r2SCAN meta-GGA run on Sc10TaGe5 [C2/m], close pair finished: shortest distance between the two Ta atoms = 2.808 Å
r2SCAN meta-GGA run on N4 Ta1 Ti7 [#71], near configuration finished: shortest distance between the two Ta atoms = 2.924 Å